DFT results

Dimethylbis(methylcyclopentadienyl)hafnium adsorbed on a full inhibitor layer of aniline (bound by aniline → C6H6N* + ½ H2; 5.4 per nm²) on Cu(111) (clean surface) (cell footprint 1.48 nm², gas pressure set to 10 Pa) was studied in transition-state theory on optB88-vdW//r²SCAN+rVV10 (remark: not checked against measurements; with estimated vibrations), where its log10 θ_eq of the intact molecule at 250 °C, neglecting reactions equals -8.8.

H2 adsorbed on wurtzite CoO(0001) with 5.7 bridging OH per nm² (a model of cobalt's native oxide), carrying the product of Mo(CO)6 → Mo(CO)5* + CO (cell footprint 1.40 nm², gas pressure set to 10 Pa) was studied in transition-state theory on rev-vdW-DF2//r²SCAN+rVV10 (remark: not checked against measurements; this method nearly closes the oxide's gap), where its log10 θ_eq of the intact molecule at 250 °C, neglecting reactions equals -8.0.

MoCl5 adsorbed on hydroxyl-covered wurtzite ZnO(0001) (bridging OH coverage 5.6 nm⁻²) (cell footprint 1.08 nm², gas pressure set to 10 Pa) was studied in transition-state theory on optB88-vdW//r²SCAN+rVV10 (remark: not checked against measurements; includes a rearrangement of the surface; the polar slab has an unscreened field), where its log10 θ_eq of the intact molecule at 250 °C, neglecting reactions equals 0.0.

Bis(cyclopentadienyl)dimethylhafnium adsorbed on a full inhibitor layer of acetylacetone (enol) (bound by Hacac → C5H7O2* + ½ H2; 2.5 per nm²), less one molecule per cell, on bare Ru(0001) (1.57 nm² cell, gas at 10 Pa) was studied in transition-state theory on r²SCAN+rVV10 (remark: not checked against measurements; with estimated vibrations), where its log10 θ_eq of the intact molecule at 250 °C, neglecting reactions equals -3.2.

Bis(N,N'-diisopropylacetamidinato)manganese adsorbed on amorphous SiO2 with 4.1 OH/nm² (cell footprint 1.45 nm², gas pressure set to 10 Pa) was studied in transition-state theory on r²SCAN+rVV10 (remark: not checked against measurements; one patch of a glass that a learned potential made; the slab has a lower form), where its log10 θ_eq of the intact molecule at 250 °C, neglecting reactions equals -0.5.

Within transition-state theory on rev-vdW-DF2//r²SCAN+rVV10, (ethylcyclopentadienyl)(pyrrolyl)ruthenium adsorbed on bare cubic TaN(100), distorted (1.54 nm² cell, gas at 10 Pa) (remark: not checked against measurements; a structure isn't fully relaxed; its electronic state is in doubt; the adsorbed molecule has a nearly broken bond; the ideal slab's distortion is peculiar to this cell) is found to have a log10 θ_eq of the intact molecule at 250 °C, neglecting reactions of 0.0.

Bis(ethylcyclopentadienyl)ruthenium adsorbed on a full inhibitor layer of octylphosphonic acid (bound by OctPO3H2 → PC8H18O3* + ½ H2; 5.0 per nm²), less one molecule per cell, on bare TiN(100) (1.78 nm² cell, gas at 10 Pa) was studied in transition-state theory on rev-vdW-DF2//r²SCAN+rVV10 (remark: not checked against measurements; its electronic state is in doubt; with estimated vibrations), where its log10 θ_eq of the intact molecule at 250 °C, neglecting reactions equals -10.4.

RuO4 adsorbed on Si0.5Ge0.5(100) surface in which each Si–Ge dimer has OH on Si and H on Ge, with the OH alternating between the two sides of the row (cell footprint 1.22 nm², gas pressure set to 10 Pa) was studied in transition-state theory on r²SCAN+rVV10 (remark: not checked against measurements; a lower, reacted state exists; an electron probably moves on adsorption; one random arrangement of the alloy), where its log10 θ_eq of the intact molecule at 250 °C, neglecting reactions equals -4.6.

Within transition-state theory on rev-vdW-DF2//r²SCAN+rVV10, H2O adsorbed on a full inhibitor layer of 3-hexyne (bound by hexyne → C6H9* + H*; 2.6 per nm²) on bare C54-TiSi2(001) (1.57 nm² cell, gas at 10 Pa) (remark: r2SCAN+rVV10 missed its lab check on layers' densities and losses; the slab has a lower form) is found to have a log10 θ_eq of the intact molecule at 250 °C, neglecting reactions of -10.0.

Within transition-state theory on optB88-vdW//r²SCAN+rVV10, (cyclopentadienyl)trimethoxohafnium adsorbed on a full inhibitor layer of (dimethylamino)trimethylsilane (bound by SiMe3(NMe2) + H* → SiC3H9* + C2H7N; 2.5 per nm²), less one molecule per cell, on amorphous HfO2 with 6.7 OH/nm² (cell footprint 1.19 nm², gas pressure set to 10 Pa) (remark: not checked against measurements; one patch of a glass that a learned potential made; with estimated vibrations) is found to have a log10 θ_eq of the intact molecule at 250 °C, neglecting reactions of -3.7.

Tricarbonyl(cycloheptatriene)molybdenum adsorbed on a full inhibitor layer of butanal (bound by butanal → C4H7O* + ½ H2; 4.0 per nm²), less one molecule per cell, on bare W(110) (1.48 nm² cell, gas at 10 Pa) was studied in transition-state theory on r²SCAN+rVV10 (remark: not checked against measurements; the adsorbed molecule has taken so much charge that it has all but reacted; the inhibitors move aside, over an unknown barrier; with estimated vibrations), where its log10 θ_eq of the intact molecule at 250 °C, neglecting reactions equals 0.0.

Within transition-state theory on rev-vdW-DF2//r²SCAN+rVV10, bis(ethylcyclopentadienyl)ruthenium adsorbed on hydroxylated rutile SnO2(110), with 4.7 terminal OH and 4.7 bridging OH per nm² (1.29 nm² cell, gas at 10 Pa) (remark: not checked against measurements; an electron probably moves on adsorption; sensitive to the slab's thickness) is found to have a log10 θ_eq of the intact molecule at 250 °C, neglecting reactions of -6.2.